DFT results

With rev-vdW-DF2, we obtain for Zn(C2H5)2 adsorbed on a (111) rhodium surface already carrying 1.9 acetylacetonate groups per square nanometer (1.57 nm² cell, acac: acetylacetonate) (remark: this method missed its lab check on clean surfaces; an adsorbed state may be short-lived; only a state on top of the layer, and a chemisorbed one may have been missed; it may split as it lands) an adsorption energy (negative values indicate binding) of -0.42 eV.
With RPBE-D3//r2SCAN+rVV10, we obtain for adsorbed CF3 on a bare monoclinic HfO2 (-111) surface (coverage 0.76 per nm², intact) (remark: not checked against measurements) an E_ads (negative for stable adsorption) of -0.81 eV.
With RPBE-D3//r2SCAN+rVV10, we obtain for SiH2I2 adsorbed on GaN(0001) with NH2 on 3/4 of the top Ga atoms and NH3 on the remaining 1/4 (coverage 0.95 per nm², intact) (remark: not checked against measurements; the slab has an unscreened polarization field) an E_ads (negative for stable adsorption) of -0.44 eV.
Calculations on SiH2(NHtBu)2 adsorbed on hydroxylated bixbyite In2O3(111), with 3.4 bridging OH per nm² (coverage 0.56 per nm², intact) with rev-vdW-DF2//r2SCAN+rVV10 (remark: not checked against measurements; at best metastable, as a reacted form is lower in r2SCAN+rVV10) yield an E_ads (negative for stable adsorption) of -1.39 eV.
With rev-vdW-DF2, we obtain for SiH2Cl2 on unpassivated IrO2(110) (coverage 0.83 per nm², intact) (remark: the same calculation in r2SCAN+rVV10 missed its lab check; the thin slab distorts; at best metastable, as a reacted form is lower in r2SCAN+rVV10) an E_ads (negative for stable adsorption) of -1.77 eV.
Calculations on CH2NH adsorbed on Al-terminated D023-ZrAl3(110) with r2SCAN+rVV10//rev-vdW-DF2 (remark: the same calculation in rev-vdW-DF2 missed its lab check) yield an adsorption energy (negative values indicate binding) of -1.92 eV and an E_f [CH4(g)/NH3(g)/H2(g) reference] of 0.77 eV.
With rev-vdW-DF2, we obtain for atomic I on CO-precovered (8.6 nm⁻²) Ni/Si-terminated NiSi(111) (1.16 nm² cell) (remark: this method missed its lab check on clean surfaces; the surface itself rearranges; the layer rearranges into a higher form than its reference, and a lower one may exist) an adsorption energy (negative values indicate binding) of -2.28 eV and a change in adsorbate binding energy from the clean surface (positive = weakened, negative = strengthened) of 0.51 eV.
With r2SCAN+rVV10, we obtain for CoCp(CO)2 adsorbed on Si0.5Ge0.5(100), with OH on each dimer's Si and H on its Ge, on alternate sides of the row (coverage 0.82 per nm², intact) (remark: not checked against measurements; one random arrangement of the alloy) an E_ads (negative for stable adsorption) of -0.70 eV.
With rev-vdW-DF2, we obtain for Al(N(CH3)2)3 adsorbed on Al-terminated RuAl(100) precovered with 22.3 Ru per nm² (1.61 nm² cell) (remark: this method missed its lab check on clean surfaces; the program warned about an electronic state; the search may have missed a lower arrangement of the layer) an adsorption energy (negative values indicate binding) of -4.54 eV and a change in adsorbate binding energy from the clean surface (positive = weakened, negative = strengthened) of -1.58 eV.
Calculations on Ru(acac)2(CO)2 adsorbed on Ru(10-15) precovered with 5.9 Si per nm² (1.69 nm² cell, acac: acetylacetonate) with r2SCAN+rVV10//rev-vdW-DF2 (remark: the same calculation in rev-vdW-DF2 missed its lab check on clean surfaces) yield an adsorption energy (negative values indicate binding) of -2.40 eV.
With RPBE//rev-vdW-DF2, we obtain for HF on Si-terminated tetragonal WSi2(112) in the presence of preadsorbed fluorine (16.9 × 10¹⁴ atoms/cm²) (1.24 nm² cell) (remark: the same calculation in rev-vdW-DF2 missed its lab check on clean surfaces; the surface itself rearranges; the layer has a lower arrangement that the search missed; may include a further rebuilding of the surface) an adsorption energy (negative values indicate binding) of -0.01 eV and a change in adsorbate binding energy from the clean surface (positive = weakened, negative = strengthened) of 0.07 eV.
Calculations on Si2H6 adsorbed on Si-terminated PtSi(011) (axes b < a < c) precovered with 3.8 CH3 per nm² (1.58 nm² cell) with rev-vdW-DF2 (remark: this method missed its lab check on clean surfaces) yield an adsorption energy (negative values indicate binding) of -0.44 eV and a change in adsorbate binding energy from the clean surface (positive = weakened, negative = strengthened) of -0.09 eV.
With r2SCAN+rVV10//rev-vdW-DF2, we obtain for CH3 adsorbed on Al/Cu-terminated η2-CuAl(001) (axes b < c < a) (remark: the same calculation in rev-vdW-DF2 missed its lab check) an adsorption energy (negative values indicate binding) of -2.31 eV and a formation energy w.r.t. CH4(g) + H2(g) of 0.03 eV.
With rev-vdW-DF2, we obtain for the cyclic adsorbate cyclo[CH2CH2CH2CH2CH2CH2CH2CH2] on a Pt(111) slab (remark: this method missed its lab check) an adsorption energy (negative values indicate binding) of -0.84 eV and a formation energy w.r.t. CH4(g) + H2(g) of 4.62 eV.
With RPBE//rev-vdW-DF2, we obtain for Co(Me-amd)2 adsorbed on Co/Si-terminated CoSi(100) precovered with 2.6 N(CH3)2 per nm² (1.56 nm² cell, Me-amd: N,N'-dimethylacetamidinate) (remark: the same calculation in rev-vdW-DF2 missed its lab check on clean surfaces) an adsorption energy (negative values indicate binding) of 0.43 eV and a change in adsorbate binding energy from the clean surface (positive = weakened, negative = strengthened) of 2.86 eV.
With rev-vdW-DF2, we obtain for HCHO on Cl/Ir(111) at an Cl precoverage of 7.8 atoms/nm² (1.03 nm² cell) (remark: this method missed its lab check on clean surfaces; the layer rearranges into a higher form than its reference, and a lower one may exist; an adsorbed state may be short-lived; the search may have missed a lower arrangement of the layer) an adsorption energy (negative values indicate binding) of -0.36 eV and a change in adsorbate binding energy from the clean surface (positive = weakened, negative = strengthened) of 0.72 eV.
Calculations on Ru/Si-terminated CsCl-type RuSi(110) precovered with 12.3 F per nm², with SiH4 adsorbed (0.97 nm² cell) with rev-vdW-DF2 (remark: this method missed its lab check on clean surfaces; the surface itself rearranges; the layer rearranges into a lower form than its reference; an adsorbed state may be short-lived; only a state on top of the layer, and a chemisorbed one may have been missed; it may split as it lands; the layer has a lower arrangement that the search missed; may include a further rebuilding of the surface) yield an adsorption energy (negative values indicate binding) of -0.29 eV.
With optB88-vdW//rev-vdW-DF2, we obtain for MeCpH adsorbed on Si-terminated HfSi(210) (axes b < c < a) (MeCpH: 1-methylcyclopentadiene) (remark: the same calculation in rev-vdW-DF2 missed its lab check) an adsorption energy (negative values indicate binding) of -1.22 eV and a formation energy w.r.t. CH4(g) + H2(g) of 5.23 eV.
With r2SCAN+rVV10//rev-vdW-DF2, we obtain for adsorbed HI on Si-terminated NiSi2(111) carrying 6.9 pre-adsorbed I per nm² (1.15 nm² cell) (remark: the same calculation in rev-vdW-DF2 missed its lab check on clean surfaces; an adsorbed state may be short-lived) an adsorption energy (negative values indicate binding) of -0.38 eV.
With rev-vdW-DF2, we obtain for SiH2Cl2 adsorbed on Si-terminated C54-TiSi2(111) precovered with 3.9 (Cp) per nm² (1.82 nm² cell) (remark: this method missed its lab check on clean surfaces; the layer has a lower arrangement that the search missed) an adsorption energy (negative values indicate binding) of -0.35 eV.
With RPBE-D3//r2SCAN+rVV10, we obtain for PH3/hydroxylated m-ZrO2(001), bridging OH density 7.5 nm⁻² (coverage 0.93 per nm², intact) (remark: not checked against measurements) an E_ads (negative for stable adsorption) of -0.37 eV.
Calculations on AlI3 adsorbed on Al-terminated γ-TiAl(110) precovered with 17.5 F per nm² (1.37 nm² cell) with rev-vdW-DF2 (remark: this method missed its lab check on clean surfaces; the surface itself rearranges; the layer rearranges into a higher form than its reference, and a lower one may exist; it may split as it lands; the layer has a lower arrangement that the search missed; the search may have missed a lower arrangement of the layer; may include a further rebuilding of the surface) yield an adsorption energy (negative values indicate binding) of -1.12 eV.
With RPBE-D3//r2SCAN+rVV10, we obtain for EtSH adsorbed on bare zinc-blende ZnS(110) (coverage 0.82 per nm², intact) (remark: the same calculation in r2SCAN+rVV10 missed its lab check) an E_ads (negative for stable adsorption) of -0.93 eV.
With r2SCAN+rVV10//rev-vdW-DF2, we obtain for CH3F on Si/Ti-terminated Ti5Si3(0001) (remark: the same calculation in rev-vdW-DF2 missed its lab check; run without spin, with rev-vdW-DF2's change with spin added; the program warned about an electronic state) an adsorption energy (negative values indicate binding) of -0.69 eV and an E_f [CH4(g)/HF(g)/H2(g) reference] of 0.51 eV.